compound  space group  case  method  remark  effective mass of electrons [m_0]
Cd2 Pb4 Se5 Te1  P-3m1  -  r²SCAN  -  0.17
As4 Be1 Ge2 Zn1  I-42m  -  HISS  -  0.13
N2S3Cl2  P21  sheet, 2 layers  HSE06+D3  -  0.93
Br4 Cl2 Ti1 Tl2  C2/m  -  vdW-DF2  -  1.81
lithium lead sulfide (Li2Pb2S3)  C2/m  -  GGA-PBEsol  -  0.25
PH4Br  P4/nmm  sheet, 3 layers  r2SCAN+D3(BJ)  -  0.77
AgCd2AlS4  Ama2  -  GGA-PBEsol  -  0.16
cesium lithium cadmium oxide (CsLiCdO2)  P-1  -  r2SCAN+D4  -  0.36
Hf2 Pt1 S3 Se3  Cm  isolated sheet, 1L  r2SCAN+D3(BJ)  doubtful  1.00
potassium aluminum sulfide (KAlS2)  C2/c  -  r²SCAN  -  0.35
beta-TeI  C2/m  -  r2SCAN+D3(BJ)  -  0.32
Ga4 S2 Se1 Te1  -  isolated sheet  r²SCAN  -  0.23
rubidium lithium zinc telluride (RbLiZnTe2)  I-4m2  -  HSE  -  0.19
Al1 N1 O1 Zn1  Pca21  -  DFT-LDA  -  0.29
Ag1 As1 Li2 S4  I-42m  -  r²SCAN  -  0.62
indium gallium aluminum sulfide (InGaAl2S6)  R3  -  r²SCAN  -  0.20
Au1 Cs1 S1 Se2  C2/c  -  r²SCAN  -  0.50
Hf2Ti2SnS10  C2/m  sheet, 1 layer  HSE12s  -  0.45
GaAl4P2As3  R3m  -  r2SCAN+SOC  -  0.34
ordered AlP0.75As0.25  P3m1  -  revTPSS  -  0.33
magnesium vanadium oxide (Mg5VO6)  C2/m  -  r²SCAN  -  0.36
yttrium indium selenide (YInSe3)  P3m1  -  rVV10  -  0.18
lanthanum scandium lutetium sulfide (La3ScLu4S12)  Pm  -  r²SCAN  -  2.71
Os4SiGe3  R3  -  HSE  -  1.63
F8 Ge1 Sn1 Zr1  Cm  -  HSE  doubtful  1.14
Li2H8AsPC2O6  P21  -  rVV10  -  0.64
Ge1 Se12 Si3 Sn2  P1  -  PBEsol+D3(BJ)  -  0.44
Be3 S2 Te2 Zn1  Cmm2  -  HSE  -  0.33
Cl2 Se2 Zr1  C2/m  -  TASK  -  0.69
As1 Cu1 F5  C2/c  isolated sheet, 1L  r2SCAN+D3(BJ)  not the ground state; doubtful  1.82
Ta-Pt-Al-In compound Ta4Pt4Al3In  P-43m  -  r2SCAN+SOC  -  0.23
magnesium aluminum indium telluride (MgAlInTe4)  Ama2  -  HSE  -  0.20